First-principles data

AgCuCl2 [P3m1] was studied in AM05, where its directionally averaged hole effective mass (harmonic mean) equals 1.098 m₀.

Rb2Hf2O5 [P4/mmm] was studied in HSE06@PBE, where its theoretical bandgap energy equals 3.5 eV.

Within MACE-MPA-0 (machine-learned potential), SnGe₃Si₂N₈ [Pm, monoclinic] is found to have an elastic Debye temperature θD of 537.2 K.

Co₃PtSi₄ [R3, rhombohedral] was studied in PET-OMat-S (machine-learned potential), where its atomic volume equals 12 Å³/atom.

TaAlN₂ [P6̄, hexagonal] was studied in PBE, where its atomic volume equals 11 Å³/atom.

ZnN₂H₄Se [P2₁, monoclinic] was studied in LDA, where its atomic volume equals 10 Å³/atom.

La₂LuAlO₆ [C2/m, monoclinic] (+0.8% uniaxial strain along [001]) was studied in r2SCAN, where its directionally averaged hole effective mass (harmonic mean) equals 1.361 m₀, its strain energy Es equals 0.622 meV atom⁻¹ and its uniaxial stress σ (positive in tension) equals 2.128 GPa.

GaAl₂As₃ [Imm2, orthorhombic] (-1.2% uniaxial strain along [100]) was studied in PBEsol, where its atomic volume equals 23 Å³/atom.

PtFe₃ [R3̄m, rhombohedral] was studied in PBEsol, where its magnetic moment equals 2.1 μB/atom. In the lab, PtFe3 (Cu3Au (L1_2) type, ordered, Pm-3m) shows a saturation moment per atom of 2.2 μB (extrapolated to 0 K, magnetization).

CsAuBr₂Cl [Cm, monoclinic] (+2% biaxial strain in the (100) plane) was studied in PBEsol, where its largest Cs–ligand distance in the first coordination shell equals 3.998 Å and its strain perpendicular to the (100) plane equals -1.865 %.

GeGa₄Te₇ [P3̄m1, trigonal] (-1% uniaxial strain along [1-100]) was studied in rev-vdW-DF2 (remark: doubtful), where its electronic DOS in a window of about ±0.4 eV centered on the Fermi energy equals 0.476 states/eV per atom and its strain energy Es equals 0.283 meV atom⁻¹.

Within r²SCAN+rVV10, a sheet of ZrNBr (-2% biaxial strain in its plane) is found to have a CBM depth below vacuum of 4.0 eV.

Within rSCAN, Li4In2GaSb [R-3m] is found to have an electronic DOS in a window of about ±0.2 eV centered on the Fermi energy of 0.287 states/eV per atom.

VS₂ [Pa3̄, cubic] was studied in r2SCAN (remark: doubtful: it includes the strain energy of another functional's geometry), where its relative energy vs. the P42/mnm polymorph equals 73.09 meV atom⁻¹.

Within PBEsol, Cu₂SnS₃ [Cm, monoclinic] (Imm2 order) (remark: doubtful: it includes the strain energy of another functional's geometry) is found to have an energy relative to the Cc ordering of -0.397 meV atom⁻¹.

CuAg₇O₄ [R3̄m, rhombohedral] (+2% biaxial strain in the (10-10) plane) was studied in PBE, where its strain energy Es equals 0.527 meV atom⁻¹ and its avg. in-plane stress (+ = tension) equals 0.283 GPa.